Formula; Space group; System; Method; Remark; Distance from the C defect atom to the nearest Pt site of the perfect lattice [Å]
PtSi; Pnma; C at a vacancy of Pt near Pt on Si's site; GGA-PBEsol; "the crystal distorts easily, so it may depend on the cell; may depend on the cell's size"; 1.17